First-principles data

formula; case; method; remark; boron-11 hyperfine tensor eigenvalue closest to zero [MHz]; intermediate-magnitude principal value of the ¹¹B hyperfine tensor [MHz]; largest-magnitude principal value of the ¹¹B hyperfine tensor [MHz]; core contribution to A_iso(¹¹B) [MHz]
c-boron nitride; v(N)-H(i), charge +1, spin 1/2, about C3v symmetry, nucleus: B with 4 N at 1.56 Å, 3.12 Å from the atom with the most spin, mean of 3 alike; HSE06; in a test radical the isotropic part was over 25% off the all-electron value; 4.72; 5.22; 7.04; -0.30